Calculated properties

aqueous complex formation ([Zn(H2O)6]^2+ + C7H5N2^- = [Zn(C7H6N2)(OH)(H2O)2]^+ + 3 H2O) (ligand, in any protonation state: benzimidazole) was studied in LC-ωPBE-D3(BJ)/SMD//B3LYP-D4 with no outer waters (remark: the same calculation in ωB97M-V/SMD missed its lab check; the method's mean absolute error on like measurements is 8.8 log units), where its log10 of the binding constant at 25 °C equals 16.4.

Within a mean-field microkinetic model on r2SCAN+rVV10//rev-vdW-DF2 (worse than guessing on published processes), thermal atomic layer deposition of Rh on Rh(111) using RhH(PF3)4, NH3 and H2, pulsed in that order (doses: 10 Pa for 2 s then 100 Pa for 10 s then 100 Pa for 10 s, with 5 s purges) (remark: this model missed its lab check; the slab's lower magnetic state isn't used; unlimited, CVD-like growth from an endless supply of gas, with solid Rh2P favoured; the precursor alone deposits more if its residues can form a compound) is found to have a net Rh growth per cycle (200 °C) of 1.4 atoms/nm².

Within optB88-vdW//rev-vdW-DF2, the elementary step IrO(hfac)* → hfac* + IrO* over Ir(111) (hfac: hexafluoroacetylacetonate) (remark: this method puts whole depositions too far uphill) is found to have a reaction energy (each species adsorbed separately) of -0.52 eV.

Within r2SCAN with half a core hole, an O atom (neighbours Ga at 1.81 Å (which has 4 O), Zn at 2.01 Å (4 O), In at 2.13 Å (5 O); 2.88 Å from the defect) at an O vacancy (charge 0; the missing O was bonded to 1 In and 2 Ga; nearest metals Ga at 1.5 Å, Ga at 1.7 Å, In at 2.4 Å, In at 3.2 Å and Ga at 3.6 Å) in melt-quenched amorphous InGaZnO4 (quench rate 3 K/ps) (1 eV broadening applied, energy calibrant: measured ZnO peak) (remark: not checked against measurements; a learned potential made the glass) is found to have a peak cross-section of the O K-edge absorption (1st of 3 peaks) of 1.09 Mb, a peak cross-section of the O K-edge absorption (2nd of 3 peaks) of 0.85 Mb and a peak cross-section of the O K-edge absorption (3rd of 3 peaks) of 0.44 Mb.

Within harmonic transition-state theory on r2SCAN+rVV10//rev-vdW-DF2, the surface reaction CH3CH2C(C)O_ads → CH3CHC(C)O_ads + H_ads on single-crystal Mo(321) (remark: the same calculation in rev-vdW-DF2 missed its lab check on barriers) is found to have a log10 of the forward rate constant in s⁻¹ (200 °C) of 8.6, a log10 of the forward rate constant in s⁻¹ (300 °C) of 9.3, a log10 of the forward rate constant in s⁻¹ (400 °C) of 9.9 and a log10 of the backward rate constant in s⁻¹ (300 °C, per site at unit coverages) of 5.9.

Within rev-vdW-DF2, the dissociation step CH2CH(ad) → CH2(ad) + CH(ad) on β-Mo2N(001) with mixed Mo/N termination is found to have a C-C distance in the transition state (breaking bond) of 2.10 Å, a magnitude of the transition state's imaginary frequency (rigid slab) of 287 cm-1, a net Bader charge on the adsorbate in the transition state of -1.13 e and a zero-point correction to the forward barrier of -0.01 eV.

Within HSE06 (partly with r2SCAN force constants) + T-matrix and Boltzmann transport, the Mo_Si defect in 4H-SiC (4H phase, silicon k position, q = +2, orientation-averaged, no scattering by free electrons or holes) (remark: the same calculation in r2SCAN missed its lab check on dopants that give free carriers; the defect's scattering is probably a little low; rough, as it's largely extrapolated to long waves; from a small supercell, whose images affect the defect strongly) is found to have a lattice thermal conductivity at 300 K (1e21 defects/cm³) of 63.8 W/(m K).

Within rev-vdW-DF2//r2SCAN+rVV10, HNMe2 adsorbed on bare α-Al2O3(0001) (coverage 0.73 × 10¹⁴ cm⁻², molecular state) is found to have an adsorption energy (negative if bound) of -2.02 eV.